{"formula": "C_N defect near the interface of Si3N4 with the polar faces of GaN", "case": "1.4 Å into the GaN from interface 1, the Ga face, (0001), of GaN against Si3N4", "xc": "HSE06", "remark": "one site in one model; shallow levels aren't counted", "stable charge with the Fermi level at the VBM of GaN [e]": 1, "stable charge with the Fermi level at the CBM of GaN [e]": -1}